Simulation summary

Crystal  Space group  Case  Functional  Remark  Result
clean GaN(0001)-2×2 with Ga adatoms  -  band of the wag of H bonded to two Ga (one mode per cell) at the reacting site after the step H2O(g) → OH* + H* (at an adatom and the nearest rest atom (bare Ga and bare Ga)), computational cell 1.0 nm² in area  r²SCAN+rVV10  the product may have lower forms  harmonic wavenumber 603 cm-1; harmonic band position after H → D exchange 427 cm-1
hydroxylated wurtzite ZnO(0001), with 5.6 bridging OH per nm²  -  band of the bend of OH bonded to three Zn (the higher in wavenumber of 2 such; 9 modes per cell), 1.1 nm² cell  rev-vdW-DF2  such values missed their lab check in r2SCAN+rVV10; the slab has an unscreened polarization field  harmonic band position averaged over modes with intensities as weights 584 cm-1
amorphous SiO2 with 4.1 OH/nm²  -  band of the symmetric C-H stretch of CH3 bonded to Si (3 modes per cell) at the reacting site after the step O-H* + SiMe3(OEt) → O-SiMe3* + EtOH, computational cell 1.5 nm² in area  PBEsol  such values missed their lab check in r2SCAN+rVV10; one small patch, and a learned potential made the glass; the product may have lower forms  harmonic band position averaged over modes with intensities as weights 2950 cm-1
Ge(100)-(2×1), with one OH and one H on each dimer, and every OH on the same side of the row  -  band of the Ge-H stretch of GeH bonded to three Ge (3 modes per cell) at the reacting site after the step O-H* + HfCl4 → O-HfCl3* + HCl, 1.3 nm² cell  r²SCAN+rVV10  the product may have lower forms  harmonic band position averaged over modes with intensities as weights 2100 cm-1; 0→1 transition wavenumber (Morse oscillator estimate) 2021 cm-1; harmonic band position after H → D exchange 1495 cm-1
gaseous TeCl(SH)  -  name: chloro(sulfanyl)tellurium  ωB97X-D3(BJ)  -  mode 1 harmonic frequency (6 modes sorted low to high) 135 cm-1; mode 2 harmonic frequency (6 modes sorted low to high) 358 cm-1; mode 3 harmonic frequency (6 modes sorted low to high) 380 cm-1; mode 4 harmonic frequency (6 modes sorted low to high) 406 cm-1; mode 5 harmonic frequency (6 modes sorted low to high) 820 cm-1; mode 6 harmonic frequency (6 modes sorted low to high) 2738 cm-1
hydroxylated monoclinic HfO2(-111), with 2.3 terminal OH and 2.3 bridging OH per nm²  -  band of the bend of OH bonded to Hf and Zn (the higher in wavenumber of 2 such; one mode per cell) at the reacting site after the step O-H* + ZnEt2 → O-ZnEt* + C2H6, 1.3 nm² cell  r²SCAN+rVV10  such values missed their lab check in r2SCAN+rVV10; the product may have lower forms  harmonic wavenumber 862 cm-1; harmonic band position after H → D exchange 626 cm-1
gaseous LuBr3⁺  -  doublet, cation of: lutetium tribromide  ωB97X-D3(BJ)  -  mode 1 harmonic frequency (6 modes sorted low to high) 39 cm-1; mode 2 harmonic frequency (6 modes sorted low to high) 42 cm-1; mode 3 harmonic frequency (6 modes sorted low to high) 129 cm-1; mode 4 harmonic frequency (6 modes sorted low to high) 189 cm-1; mode 5 harmonic frequency (6 modes sorted low to high) 242 cm-1; mode 6 harmonic frequency (6 modes sorted low to high) 289 cm-1
molybdenite (molybdenum disulfide)  #194  H–N complex (H_{i}–N_{S}), 2H polytype, at the measured lattice, charge 0, C3v symmetry, local vibrational mode: the highest of 5, mainly a stretch of N-H  RPBE  -  harmonic wavenumber 3418 cm-1
gaseous SiOF⁺  -  singlet, cation of: fluorooxosilicon  ωB97X-D3(BJ)  -  mode 1 harmonic frequency (4 modes sorted low to high) 236 cm-1; mode 2 harmonic frequency (4 modes sorted low to high) 237 cm-1; mode 3 harmonic frequency (4 modes sorted low to high) 926 cm-1; mode 4 harmonic frequency (4 modes sorted low to high) 1445 cm-1
dimerized Si(100) slab (2×1 reconstruction, one terminal H per dimer atom)  -  band of the symmetric C-H stretch of CH3 bonded to N (one mode per cell) at the reacting site after the step Si-H* + Hf(NEtMe)4 → Si-NEtMe* + HfH(NEtMe)3, computational cell 1.2 nm² in area  PBEsol  the product may have lower forms  harmonic wavenumber 2884 cm-1
4H-silicon carbide  -  native Si interstitial, 4H polytype, charge -2, C1 symmetry, local vibrational mode: the 3rd highest of 4 found about its light atoms, in a phonon gap  PBEsol at r²SCAN's lattice  its lab check passed, but had no case like this; further local modes may be missing  harmonic wavenumber 696 cm-1
β-Si3N4(0001) with 6.0 NH2 and 6.0 NH per nm²  -  gain peak (mostly the symmetric N-H stretch of weakly hydrogen-bonded NH2 bonded to Si) in the infrared difference spectrum (after less before, reacting groups only, field normal to the surface, 20 cm-1 line width) of the step N-H* + MoF6 → N-MoF5* + HF, 1.5 nm² cell  r²SCAN+rVV10  such values missed their lab check in r2SCAN+rVV10; the product may have lower forms  harmonic wavenumber 3485 cm-1
monoclinic gallium oxide  -  H–S complex (H_{i}–S_{O}), charge +1, at a 3-fold site of O, C1 symmetry, local vibrational mode: the 2nd highest of 2, a bend or wag of H across its bond to O  RPBE at r²SCAN's lattice  the structure may be metastable in r2SCAN  harmonic wavenumber 987 cm-1
IGZO (InGaZnO4)  #10  Zn–Si complex (Zn_{Ga}–Si_{Ga}), Ga and Zn ordered in rows, charge 0, C1 symmetry, local vibrational mode: the 2nd highest of 4  RPBE at r²SCAN's lattice  its lab check passed, but had no case like this  harmonic wavenumber 855 cm-1
gallium arsenide (GaAs)  -  B dopant on a Ga site, charge 0, Td symmetry, local vibrational mode: the only one, 3-fold degenerate  r2SCAN  -  harmonic wavenumber 491 cm-1; ω_harm (64-site cell, 1 k-point) 501 cm-1; harmonic LVM frequency for ¹⁰B instead of ¹¹B at the defect B site 513 cm-1
gaseous CHFCl⁻  -  singlet, anion of: chlorofluoromethyl radical  ωB97X-D3(BJ)  -  mode 1 harmonic frequency (6 modes sorted low to high) 283 cm-1; mode 2 harmonic frequency (6 modes sorted low to high) 477 cm-1; mode 3 harmonic frequency (6 modes sorted low to high) 862 cm-1; mode 4 harmonic frequency (6 modes sorted low to high) 1107 cm-1; mode 5 harmonic frequency (6 modes sorted low to high) 1328 cm-1; mode 6 harmonic frequency (6 modes sorted low to high) 2872 cm-1
gaseous WCl2  -  name: tungsten dichloride  ωB97X-D3(BJ)  a ground state's spin is unsure  mode 1 harmonic frequency (3 modes sorted low to high) 64 cm-1; mode 2 harmonic frequency (3 modes sorted low to high) 393 cm-1; mode 3 harmonic frequency (3 modes sorted low to high) 403 cm-1
α-Al2O3(0001) (hydroxylated, bridging OH: 15.3 nm⁻²)  -  band of the bend of OH bonded to two Al and Hf (mixed with the bend of OH bonded to two Al; the highest in wavenumber of 3 such; one mode per cell) at the reacting site after the step O-H* + O-HfCl3* → (O)2HfCl2* + HCl (earlier: HfCl4 binds at O-H and loses Cl as HCl), computational cell 1.4 nm² in area  r²SCAN+rVV10  such values missed their lab check in r2SCAN+rVV10; the product may have lower forms  harmonic wavenumber 920 cm-1
gaseous Ti(OH)⁻  -  triplet, anion of: hydroxotitanium  ωB97X-D3(BJ)  -  mode 1 harmonic frequency (3 modes sorted low to high) 443 cm-1; mode 2 harmonic frequency (3 modes sorted low to high) 576 cm-1; mode 3 harmonic frequency (3 modes sorted low to high) 3876 cm-1
Ru(0001) with no preadsorbed species  -  band of the antisymmetric deformation of CH3 bonded to Si (mixed with the antisymmetric deformation of CH3 bonded to Ru and Si; 2 modes per cell) at the reacting site before the step Cl* + SiMe3* → SiMe3Cl (earlier: SiMe3Cl dissociates at its bond to Cl), computational cell 1.0 nm² in area  PBEsol  such values missed their lab check in r2SCAN+rVV10  harmonic band position averaged over modes with intensities as weights 1372 cm-1
bixbyite indium oxide  #206  vacancy–N complex (V_{In}–N_{O}), charge +4, C1 symmetry, local vibrational mode: the highest of 6 found about its light atoms  r2SCAN  its lab check passed, but had no case like this; further local modes may be missing  harmonic wavenumber 1491 cm-1; localised-mode wavenumber in the harmonic approximation for ¹⁵N rather than ¹⁴N on the defect's N site 1456 cm-1
gaseous AlF2Br  -  name: bromodifluoroaluminium  ωB97X-D3(BJ)  -  mode 1 harmonic frequency (6 modes sorted low to high) 161 cm-1; mode 2 harmonic frequency (6 modes sorted low to high) 212 cm-1; mode 3 harmonic frequency (6 modes sorted low to high) 255 cm-1; mode 4 harmonic frequency (6 modes sorted low to high) 422 cm-1; mode 5 harmonic frequency (6 modes sorted low to high) 816 cm-1; mode 6 harmonic frequency (6 modes sorted low to high) 945 cm-1
gaseous GaF2I  -  name: difluoroiodogallium  ωB97X-D3(BJ)  -  mode 1 harmonic frequency (6 modes sorted low to high) 118 cm-1; mode 2 harmonic frequency (6 modes sorted low to high) 167 cm-1; mode 3 harmonic frequency (6 modes sorted low to high) 183 cm-1; mode 4 harmonic frequency (6 modes sorted low to high) 287 cm-1; mode 5 harmonic frequency (6 modes sorted low to high) 696 cm-1; mode 6 harmonic frequency (6 modes sorted low to high) 727 cm-1
gaseous Si(O)H  -  name: hydridooxosilicon  ωB97X-D3(BJ)  -  mode 1 harmonic frequency (3 modes sorted low to high) 647 cm-1; mode 2 harmonic frequency (3 modes sorted low to high) 1219 cm-1; mode 3 harmonic frequency (3 modes sorted low to high) 1975 cm-1
gaseous NHF  -  name: fluorohydridonitrogen  ωB97X-D3(BJ)  -  mode 1 harmonic frequency (3 modes sorted low to high) 1100 cm-1; mode 2 harmonic frequency (3 modes sorted low to high) 1488 cm-1; mode 3 harmonic frequency (3 modes sorted low to high) 3333 cm-1
cubic Y2O3  Ia-3  Si on Y's site next to a vacancy of Y, charge -2, C1 symmetry, local vibrational mode: the highest of 4, mainly a stretch of O-Si  HSE06 at r²SCAN's lattice  its lab check passed, but had no case like this  harmonic wavenumber 877 cm-1
gaseous SnF2I⁺  -  singlet, cation of: difluoroiodotin  ωB97X-D3(BJ)  -  mode 1 harmonic frequency (6 modes sorted low to high) 88 cm-1; mode 2 harmonic frequency (6 modes sorted low to high) 124 cm-1; mode 3 harmonic frequency (6 modes sorted low to high) 170 cm-1; mode 4 harmonic frequency (6 modes sorted low to high) 261 cm-1; mode 5 harmonic frequency (6 modes sorted low to high) 719 cm-1; mode 6 harmonic frequency (6 modes sorted low to high) 727 cm-1